With DFT-r2SCAN, we obtain for a Ni substitutional on Ti (Ni_Ti) in rutile TiO2 (charge 0) (remark: such values missed their lab check, which had only other elements; metastable, as the same atoms form a lower defect; the ground state's spin is unsure) an initial-state Ti 2p core-level binding-energy shift relative to the perfect crystal, averaged over 2 atoms 2.9 Å from the defect center of 0.00 eV and an initial-state Ti 2p core-level binding-energy shift relative to the perfect crystal, averaged over 3 atoms 3.5 Å from the defect center of -0.01 eV.